Simulation summary

| crystal | space group | case | theory | remark | result |
|---|---|---|---|---|---|
| In2Ga3BAl2P8 | #6 | - | PBEsol0 | - | calculated Eg 2.1 eV |
| NaGaS2 | #122 | - | GGA-PBEsol | - | calculated widest gap in the density of states around EF 2.540 eV; calculated HOMO-LUMO energy gap ΔEHL 2.540 eV |
| VSnO4 | #65 | (100) face, film thickness 9.7 Å | SevenNet-l3i5 (machine-learned potential) | - | specific surface energy 1.1 J/m² |
| ordered Cd0.5Zn0.5O | #115 | Al_Zn center, substitution level 1/8 | PBE+D3(BJ) | doubtful: it includes the strain energy of another functional's geometry | ΔE_sub -3.9 eV |